Computed values

- GaMn₂Zn [#123]: r2SCAN d_NN(Mn–Ga) 2.65 Å, d_NN(Mn–Zn) 2.65 Å
- S₈TaZr₃ [#166]: r2SCAN+rVV10 mean Bader charge on zirconium atoms 2.13 e, mean Bader charge on tantalum atoms 2.13 e, mean Bader charge on sulfur atoms -1.07 e
- MgGeS3 [C2/m]: r2SCAN+rVV10 shifted to the HSE06 gap index of refraction at 589 nm approximately perpendicular to the bc-plane 2.39, index of refraction along b at a wavelength of 589 nm 2.39, n(589 nm) at 3° from c 2.41
- KNd₃Te₈ [#14]: r2SCAN+rVV10 nearest-neighbour Te–Te distance 2.85 Å, d_NN(Nd–Te) 3.21 Å, d_NN(K–Te) 3.53 Å
- F₆OSr₄ [#137]: r2SCAN single-crystal elastic constant C11 109 GPa, single-crystal elastic constant C12 48.6 GPa, single-crystal elastic constant C13 52.5 GPa, single-crystal elastic constant C33 107 GPa, single-crystal elastic constant C44 32.6 GPa, single-crystal elastic constant C66 28.8 GPa
- CoNb₄P [#124]: r2SCAN mean Bader charge on niobium atoms 0.66 e, mean Bader charge on cobalt atoms -1.27 e, mean Bader charge on phosphorus atoms -1.38 e
- LaSe₃Ti [#62]: r2SCAN E_above_hull 16 meV per atom, cohesive energy E_c 5.08 eV per atom, crystal density 5.97 g/cc
- AlCs₂H₆Na [#166]: r2SCAN n-type DOS effective mass 0.41 m_e, effective density of states in the conduction band at room temperature 6.6e+18 cm⁻³, E_CB2 − E_CB1 1.38 eV, hole mass 1.9 m_e, valence-band density-of-states effective mass 4.2 m_e, effective valence band density of states (300 K) 2.2e+20 cm⁻³
- Ag₂CuSbTe₄ [#121]: r2SCAN+rVV10 K/μ 4.07, compressional wave velocity 3.26 km/s, shear-wave speed c_s 1.40 km/s, Debye velocity 1.58 km/s, Debye temperature 151 K, theoretical minimum κ_L 0.34 W/mK
- K₃S₆Sn₂U [#12]: r2SCAN+rVV10 d_NN(U–S) 2.65 Å, d_NN(Sn–S) 2.88 Å, d_NN(K–S) 3.13 Å
- AtBa₂HO [#12]: r2SCAN shifted to the HSE06 gap + spin-orbit coupling long-wavelength refractive index 2.01, optical dielectric constant 4.05, real part of the complex refractive index at 589 nm 2.09, long-wavelength birefringence 0.033, Δn at 589 nm 0.039, Abbe number V_d 18
- BeCsSbTe₃ [#11]: r2SCAN+rVV10 cesium electric field gradient (V_zz) -5.64 ×10²¹ V/m², EFG asymmetry (Cs) 0.92, unsigned quadrupole coupling constant (QCC) of Cs 0.468 MHz, highest Cs NQR frequency 0.091 MHz, beryllium electric field gradient (V_zz) -0.103 ×10²¹ V/m², EFG asymmetry (Be) 0.39
- K₂Fe(SO₄)₂·6H₂O [#14]: r2SCAN+U net magnetic moment μ 0.1 μB per atom
- In₂Mg [#63]: r2SCAN In 5s partial density of states at the Fermi level per eV per In atom 0.14, In 5p partial density of states at the Fermi level per eV per In atom 0.36
- La8Zn [I4/mmm]: r2SCAN (remark: elastically unstable) single-crystal elastic constant C11 45.5 GPa, single-crystal elastic constant C12 19.3 GPa, single-crystal elastic constant C13 17.0 GPa, single-crystal elastic constant C33 38.6 GPa, single-crystal elastic constant C44 18.8 GPa, single-crystal elastic constant C66 -4.3 GPa
- YbMoO4Cl [P-1]: HSE06 theoretical min. direct gap 3.58 eV